First-principles data

Calculations on the Ru(0001)/TaN(111)/Ru(0001) junction with an 7-atomic-plane, N-terminated rock-salt TaN spacer between hcp Ru electrodes (bottom layer first, near-coincidence cell with 4, 3 and 4 surface unit cells, strain no more than 0.3%, twist angles between neighbouring crystals' close-packed directions θ$_{1}$ = 30°, θ$_{2}$ = 30°) with r²SCAN (remark: an idealized interface; a layer is distorted or partly rebuilt) yield an interlayer distance from the underlying Ru to the TaN of 2.81 Å and a shortest Ru-N distance across the bottom TaN/Ru interface of 3.28 Å.